A (001)-oriented surface of YB12 (yttrium dodecaboride) in Fm-3m, no. 225 (3.7 Å film) was studied in r²SCAN, where its density of states within about 0.2 eV of the Fermi level equals 0.332 states/eV per atom.

Within r2SCAN+rVV10, B20 nickel monosilicide (001) (8.9 Å film) is found to have a density of states within about 0.2 eV of the Fermi level of 0.284 states/eV per atom.

Si2CGe (110) in Pmn2_1, no. 31 (9.2 Å film) was studied in revPBE+D3(BJ), where its density of states within about 0.2 eV of the Fermi level equals 0.229 states/eV per atom.

Ca3GaAl2Sb in Imm2, no. 44 was studied in r2SCAN+D3(BJ)-ATM, where its density of states within about 0.2 eV of the Fermi level equals 0.305 states/eV per atom.

The (001) surface of rock-salt InN in Fm-3m (9.3 Å film) was studied in PBE (remark: doubtful), where its density of states within about 0.2 eV of the Fermi level equals 0.062 states/eV per atom.

Within vdW-DF-C09, Nb2CN in P3m1, no. 156 is found to have a density of states within about 0.2 eV of the Fermi level of 0.697 states/eV per atom.

Within PBE+D3, LiAg2 in P2/m, no. 10 is found to have a density of states within about 0.2 eV of the Fermi level of 0.262 states/eV per atom.

The (001) surface of Cu2MnSn in Cmcm (6.5 Å film) was studied in r²SCAN, where its density of states within about 0.2 eV of the Fermi level equals 0.392 states/eV per atom and its largest spin moment on one atom equals 4.110 μB.

Within PBEsol, the (110) surface of rock-salt TiN in Fm-3m (7.5 Å film) is found to have a density of states within about 0.2 eV of the Fermi level of 0.488 states/eV per atom.

Within PBE, L12 AuPd3 (111) (11.3 Å film) (remark: doubtful) is found to have a density of states within about 0.2 eV of the Fermi level of 1.446 states/eV per atom.

tetragonal tungsten disilicide (001) in I4/mmm, no. 139 (7.8 Å film) was studied in rev-vdW-DF2, where its density of states within about 0.2 eV of the Fermi level equals 0.617 states/eV per atom.

Within LDA (VWN), TiMo in Cmmm, no. 65 is found to have a density of states within about 0.2 eV of the Fermi level of 1.214 states/eV per atom and a mean Fermi velocity of 4.423 10⁵ m/s.

ZrNb3C2N2 in P3m1, no. 156 was studied in r²SCAN, where its density of states within about 0.2 eV of the Fermi level equals 0.369 states/eV per atom.

RhPt (10-10) in R-3m, no. 166 (4.7 Å film) was studied in r²SCAN, where its density of states within about 0.2 eV of the Fermi level equals 1.684 states/eV per atom.

Within PBE, ordered Ta0.5Nb0.5C (11-20) in P-6m2, no. 187 (4.5 Å film) is found to have a density of states within about 0.2 eV of the Fermi level of 0.581 states/eV per atom.

FeB-type TiSi in Pnma was studied in PBEsol, where its density of states within about 0.2 eV of the Fermi level equals 0.314 states/eV per atom.